gas-phase ligand exchange between NbH3F2 and SiH4 to form NbH4F and SiH3F / ωB97M-V//ωB97X-D3(BJ) (remark: not checked against measurements) / 298 K reaction enthalpy 105.1 kJ/mol / Gibbs free energy change for the reaction at 100 °C and 1 bar 95.9 kJ/mol / Gibbs free energy change for the reaction at 200 °C and 1 bar 93.5 kJ/mol / Gibbs free energy change for the reaction at 300 °C and 1 bar 90.9 kJ/mol / Gibbs free energy change for the reaction at 400 °C and 1 bar 88.4 kJ/mol
gas-phase silylation Rh(hfac)(CO)2 + SiH2Cl2 → Rh(SiHCl2)(CO)2 + Hhfac, Hhfac: hexafluoroacetylacetone (enol), hfac: hexafluoroacetylacetonate / r2SCAN-D4//ωB97X-D3(BJ) (remark: not checked against measurements; an atom bridges the metal and another atom in the product) / 298 K reaction enthalpy 102.0 kJ/mol
the gas-phase protolysis MoOCl3 + (CH3)3CNH2 → MoO((CH3)3CNH)Cl2 + HCl / r2SCAN-D4//ωB97X-D3(BJ) (remark: the same calculation in ωB97M-V missed its lab check on transition metals' reaction enthalpies) / 298 K reaction enthalpy 6.6 kJ/mol
gas-phase abstraction Rh(MeCp)(chd) + CH3 → Rh(cyclo[CH2CHCHCHCHCH])(MeCp) + CH4, chd: 1,3-cyclohexadiene / ωB97M-V//ωB97X-D3(BJ) (remark: this method missed its lab check on transition metals' reaction enthalpies) / 298 K reaction enthalpy -100.5 kJ/mol / Gibbs free energy change for the reaction at 100 °C and 1 bar -102.4 kJ/mol / Gibbs free energy change for the reaction at 200 °C and 1 bar -102.6 kJ/mol / Gibbs free energy change for the reaction at 300 °C and 1 bar -102.7 kJ/mol / Gibbs free energy change for the reaction at 400 °C and 1 bar -102.7 kJ/mol
protonolysis reaction ScBr3(g) + CH3CH2OH(g) → Sc(CH3CH2O)Br2(g) + HBr(g) / PW6B95-D3(BJ)//ωB97X-D3(BJ) (remark: the same calculation in ωB97M-V missed its lab check on transition metals' reaction enthalpies) / 298 K reaction enthalpy 8.2 kJ/mol
gas-phase ligand exchange NbCp(CO)4 + Al(CH3)3 → Nb(CH3)(CO)4 + Al(CH3)2Cp / ωB97M-V//ωB97X-D3(BJ) (remark: not checked against measurements) / 298 K reaction enthalpy 247.1 kJ/mol / Gibbs free energy change for the reaction at 100 °C and 1 bar 238.6 kJ/mol / Gibbs free energy change for the reaction at 200 °C and 1 bar 235.8 kJ/mol / Gibbs free energy change for the reaction at 300 °C and 1 bar 232.8 kJ/mol / Gibbs free energy change for the reaction at 400 °C and 1 bar 229.8 kJ/mol
the gas-phase reaction CH3C(CH3)NCHCH2 → CH3C(CH2)NCHCH2 + H / RPBE//PBE0-D3(BJ) (remark: not checked against measurements) / ΔH_298K of reaction 326.3 kJ/mol
the gas-phase ligand exchange GeCl3CH3 + Al(CH3)3 → GeCl2(CH3)2 + Al(CH3)2Cl / r2SCAN-D4//ωB97X-D3(BJ) (remark: not checked against measurements) / 298 K reaction enthalpy -102.8 kJ/mol
protonolysis reaction WBr5(g) + N2H4(g) → W(NH2NH)Br4(g) + HBr(g) / ωB97M-V//ωB97X-D3(BJ) (remark: this method missed its lab check on transition metals' reaction enthalpies; strong spin-orbit coupling is left out) / 298 K reaction enthalpy -56.6 kJ/mol / Gibbs free energy change for the reaction at 100 °C and 1 bar -49.7 kJ/mol / Gibbs free energy change for the reaction at 200 °C and 1 bar -48.1 kJ/mol / Gibbs free energy change for the reaction at 300 °C and 1 bar -46.8 kJ/mol / Gibbs free energy change for the reaction at 400 °C and 1 bar -45.6 kJ/mol
the gas-phase oxidative addition Ru(CH2CHCHCH2)(CO)2 + CH3CH2I → Ru(CH2CHCHCH2)(C2H5)I(CO)2 / ωB97M-V//ωB97X-D3(BJ) (remark: this method missed its lab check on transition metals' reaction enthalpies; the path may end in a higher isomer of the product) / 298 K reaction enthalpy -97.6 kJ/mol / Gibbs free energy change for the reaction at 100 °C and 1 bar -28.7 kJ/mol / Gibbs free energy change for the reaction at 200 °C and 1 bar -9.9 kJ/mol / Gibbs free energy change for the reaction at 300 °C and 1 bar 8.8 kJ/mol / Gibbs free energy change for the reaction at 400 °C and 1 bar 27.3 kJ/mol
the gas-phase oxidative addition RuCl2(CO)2 + CH3CH2I → Ru(C2H5)Cl2I(CO)2 / r2SCAN-D4//ωB97X-D3(BJ) (remark: the same calculation in ωB97M-V missed its lab check on transition metals' reaction enthalpies; a species has a lower, rearranged form) / 298 K reaction enthalpy -5.6 kJ/mol
gas-phase ligand exchange between IrCl(CO)3 and Si2H6 to form IrH(CO)3 and SiH3SiH2Cl / PW6B95-D3(BJ)//ωB97X-D3(BJ) (remark: not checked against measurements) / 298 K reaction enthalpy -15.4 kJ/mol
gas-phase protolysis Rh(C2H4)2(acac) + HI → Rh(C2H4)2I + Hacac, Hacac: acetylacetone (enol), acac: acetylacetonate / PBE0-D3(BJ)//ωB97X-D3(BJ) (remark: the same calculation in ωB97M-V missed its lab check on transition metals' reaction enthalpies) / 298 K reaction enthalpy 18.4 kJ/mol
the gas-phase ligand exchange Ru(acac)2(CO)2 + SiH2I2 → Ru(acac)I(CO)2 + SiH2IOC(CH3)(CHC(CH3)(O)), acac: acetylacetonate / ωB97M-V//ωB97X-D3(BJ) (remark: not checked against measurements) / 298 K reaction enthalpy 30.5 kJ/mol / Gibbs free energy change for the reaction at 100 °C and 1 bar 22.3 kJ/mol / Gibbs free energy change for the reaction at 200 °C and 1 bar 19.8 kJ/mol / Gibbs free energy change for the reaction at 300 °C and 1 bar 17.3 kJ/mol / Gibbs free energy change for the reaction at 400 °C and 1 bar 14.7 kJ/mol
the gas-phase protolysis SiH(N(CH3)2)3 + PH3 → CH3N(CH3)SiH(PH2)N(CH3)CH3 + HN(CH3)2 / r2SCAN-D4//ωB97X-D3(BJ) / 298 K reaction enthalpy 48.6 kJ/mol
gas-phase oxidative-addition pathway from Mo(CH2CHCHCH2)2 + CH4 to MoH(CH2CHCHCH2)2(CH3) / r2SCAN-D4//ωB97X-D3(BJ) (remark: the same calculation in ωB97M-V missed its lab check on transition metals' reaction enthalpies) / 298 K reaction enthalpy -23.7 kJ/mol
gas-phase ligand exchange Ni(Me-amd)2 + AlH3 → NiH(Me-amd) + AlH2(Me-amd), Me-amd: N,N'-dimethylacetamidinate / ωB97M-V//ωB97X-D3(BJ) (remark: not checked against measurements) / 298 K reaction enthalpy -57.5 kJ/mol / Gibbs free energy change for the reaction at 100 °C and 1 bar -80.6 kJ/mol / Gibbs free energy change for the reaction at 200 °C and 1 bar -87.9 kJ/mol / Gibbs free energy change for the reaction at 300 °C and 1 bar -95.4 kJ/mol / Gibbs free energy change for the reaction at 400 °C and 1 bar -103.1 kJ/mol
gas-phase reaction WCl5 + Si(OH)(NH2)3 → W(OSi(NH2)3)Cl4 + HCl, second reactant: a molecular model of a silanol on nitride; surface modeled: silicon nitride / r2SCAN-D4//ωB97X-D3(BJ) (remark: not checked against measurements; the new group bends back onto the metal, which a surface may not allow; strong spin-orbit coupling is left out) / 298 K reaction enthalpy -103.0 kJ/mol
protonolysis reaction Hf(NH2)3F(g) + NH3(g) → Hf(NH2)4(g) + HF(g) / ωB97M-V//ωB97X-D3(BJ) (remark: this method missed its lab check on transition metals' reaction enthalpies) / 298 K reaction enthalpy 122.5 kJ/mol / Gibbs free energy change for the reaction at 100 °C and 1 bar 122.6 kJ/mol / Gibbs free energy change for the reaction at 200 °C and 1 bar 122.5 kJ/mol / Gibbs free energy change for the reaction at 300 °C and 1 bar 122.0 kJ/mol / Gibbs free energy change for the reaction at 400 °C and 1 bar 121.5 kJ/mol
gas-phase Co(acac)2 + OH -> Co(CH3C(O)CHC(CH2)O)(acac) + H2O, acac: acetylacetonate / PW6B95-D3(BJ)//ωB97X-D3(BJ) (remark: the same calculation in ωB97M-V missed its lab check on transition metals' reaction enthalpies) / 298 K reaction enthalpy -100.7 kJ/mol
protonolysis reaction Sn(CH3)Cl3(g) + HCl(g) → SnCl4(g) + CH4(g) / CCSD(T)//ωB97X-D3(BJ) / 298 K reaction enthalpy -65.7 kJ/mol
gas-phase ligand exchange between TaH2Br3 and AlH3 to form TaH3Br2 and AlH2Br / PW6B95-D3(BJ)//ωB97X-D3(BJ) (remark: not checked against measurements) / 298 K reaction enthalpy -1.5 kJ/mol
gas-phase protolysis Co(tmeda)Cl2 + CH3CH(CH3)OH → Co(CH3CH(CH3)O)(tmeda)Cl + HCl, tmeda: tetramethylethylenediamine / PW6B95-D3(BJ)//ωB97X-D3(BJ) (remark: the same calculation in ωB97M-V missed its lab check on transition metals' reaction enthalpies) / 298 K reaction enthalpy 88.2 kJ/mol
gas-phase protolysis Rh(EtCp)(cod) + CH3OH → Rh(CH3O)(cod) + EtCpH, EtCpH: 1-ethylcyclopentadiene, cod: 1,5-cyclooctadiene / PBE0-D3(BJ)//ωB97X-D3(BJ) (remark: the same calculation in ωB97M-V missed its lab check on transition metals' reaction enthalpies) / 298 K reaction enthalpy 161.4 kJ/mol
protonolysis reaction HfH2I2(g) + H2(g) → HfH3I(g) + HI(g) / CCSD(T)//ωB97X-D3(BJ) (remark: the same calculation in ωB97M-V missed its lab check on transition metals' reaction enthalpies) / 298 K reaction enthalpy 197.0 kJ/mol
ligand swap between SiHCl3 and Si(CH3)3(N(CH3)2) in the gas phase, forming SiHCl2N(CH3)2 + SiCl(CH3)3 / PBE0-D3(BJ)//ωB97X-D3(BJ) (remark: not checked against measurements) / 298 K reaction enthalpy -42.6 kJ/mol
protonolysis reaction ReCl5(g) + HI(g) → ReCl4I(g) + HCl(g) / PBE0-D3(BJ)//ωB97X-D3(BJ) (remark: the same calculation in ωB97M-V missed its lab check on transition metals' reaction enthalpies; strong spin-orbit coupling is left out) / 298 K reaction enthalpy -18.0 kJ/mol
protonolysis reaction ZrCl2F2(g) + HF(g) → ZrClF3(g) + HCl(g) / r2SCAN-D4//ωB97X-D3(BJ) (remark: the same calculation in ωB97M-V missed its lab check on transition metals' reaction enthalpies) / 298 K reaction enthalpy -25.3 kJ/mol
protonolysis reaction Ta(OH)3Cl2(g) + H2O(g) → Ta(OH)4Cl(g) + HCl(g) / r2SCAN-D4//ωB97X-D3(BJ) (remark: the same calculation in ωB97M-V missed its lab check on transition metals' reaction enthalpies) / 298 K reaction enthalpy 8.7 kJ/mol
gas-phase oxidative-addition pathway from Mo(CO)5 + HBr to MoHBr(CO)5 / PBE0-D3(BJ)//ωB97X-D3(BJ) (remark: the same calculation in ωB97M-V missed its lab check on transition metals' reaction enthalpies; the path may end in a higher isomer of the product) / 298 K reaction enthalpy -82.4 kJ/mol
the gas-phase ligand exchange AlH(CH3)2 + SiH(CH3)3 → AlH2(CH3) + Si(CH3)4 / ωB97M-V//ωB97X-D3(BJ) (remark: not checked against measurements) / 298 K reaction enthalpy -2.6 kJ/mol / Gibbs free energy change for the reaction at 100 °C and 1 bar 5.9 kJ/mol / Gibbs free energy change for the reaction at 200 °C and 1 bar 7.8 kJ/mol / Gibbs free energy change for the reaction at 300 °C and 1 bar 9.5 kJ/mol / Gibbs free energy change for the reaction at 400 °C and 1 bar 11.1 kJ/mol
gas-phase ligand exchange Ni(CH2CHCH2)Cp + SiF4 → NiCpF + SiF3CH2CHCH2 / ωB97M-V//ωB97X-D3(BJ) (remark: not checked against measurements) / 298 K reaction enthalpy 110.8 kJ/mol / Gibbs free energy change for the reaction at 100 °C and 1 bar 90.7 kJ/mol / Gibbs free energy change for the reaction at 200 °C and 1 bar 86.4 kJ/mol / Gibbs free energy change for the reaction at 300 °C and 1 bar 82.2 kJ/mol / Gibbs free energy change for the reaction at 400 °C and 1 bar 78.2 kJ/mol